Computed values

Mn2ZnC, (11-20) film, about 8 Å thick (on the ordered crystal's own axes)
functional: DFT-PBEsol
lattice constant a: 4.848 Å
lattice constant b: 6.460 Å
mean distance to the nearest neighbour: 2.051 Å
height between the outermost atoms: 7.044 Å

ScTa<sub>2</sub>Ru [Immm], (010) face, 4.5 Å thick film
functional: DFT-r2SCAN
work function: 4.1 eV

MoCoNi<sub>2</sub>Si<sub>5</sub> [I-4m2]
functional: PET-OMat-S (machine-learned potential)
remark: without LO-TO splitting
top optical phonon: 393 cm-1

K<sub>2</sub>HfH<sub>4</sub>F<sub>2</sub> [Amm2]
functional: DFT-r2SCAN
mean electron mass: 1.75 m_e